Simulation summary

1. SrMg6La5 (C2/m), neutral La vacancy (site 2 of 3), 24-atom cell: TASK density of states within about 0.4 eV of the Fermi level 0.926 states/eV per atom
2. PtZn7 (Fm-3m, no. 225), Pd_Pt center, doped with 12.5% palladium: PBEsol (remark: doubtful) density of states within about 0.4 eV of the Fermi level 0.240 states/eV per atom
3. Au2Ag2GaSn7 (P1), far pair: PBEsol density of states within about 0.4 eV of the Fermi level 0.428 states/eV per atom, interaction energy of the pair (negative for attraction) -0.032 eV
4. Ni6In2C (Fm-3m, no. 225), neutral V_C center, periodic cell with 36 atoms: r2SCAN+rVV10 density of states within about 0.4 eV of the Fermi level 0.476 states/eV per atom
5. IrCo4Al5 (Cmmm, no. 65): HSE06 density of states within about 0.4 eV of the Fermi level 0.238 states/eV per atom
6. NbZn2Ga (P4/mmm, no. 123), neutral Ga_Nb center, periodic cell with 32 atoms: optB88-vdW density of states within about 0.4 eV of the Fermi level 0.237 states/eV per atom
7. Co4Pt5Cu (P4/mmm, no. 123), Fe_Co center (site 2 of 2), doped with 25% iron: AM05 density of states within about 0.4 eV of the Fermi level 1.011 states/eV per atom, spin polarisation near the Fermi level -44.14 %, net spin moment of the cell 10.06 μB, largest spin moment on one atom 2.819 μB
8. Cs3Bi2 (C2/c, no. 15), Sn_Bi center, doped with 12.5% tin: PBEsol density of states within about 0.4 eV of the Fermi level 0.842 states/eV per atom
9. Co3Zn (P4/mmm, no. 123): PBEsol density of states within about 0.4 eV of the Fermi level 1.044 states/eV per atom, spin polarisation near the Fermi level -57.47 %, largest spin moment on one atom 1.678 μB
10. Cu2PdGeSe4 (I-42m, no. 121), As_Se center, substituted fraction x = 1/16: HSE06 (remark: doubtful: the cells may differ in a second way, such as a distortion that only some of them made, so their differences needn't come from the stated change) density of states within about 0.4 eV of the Fermi level 0.239 states/eV per atom
11. HfTi2Mn8Zn (P3m1, no. 156): PBEsol density of states within about 0.4 eV of the Fermi level 1.141 states/eV per atom, shear modulus (Hill average) 74.19 GPa, Young's modulus (Hill average) 200.9 GPa, elastic constant C11 332.0 GPa, elastic constant C12 197.0 GPa, elastic constant C13 160.5 GPa
12. LaNiGe3 (I4mm, no. 107), Al_Ge center (5-fold site), substituted fraction x = 1/15: HSE06 density of states within about 0.4 eV of the Fermi level 0.236 states/eV per atom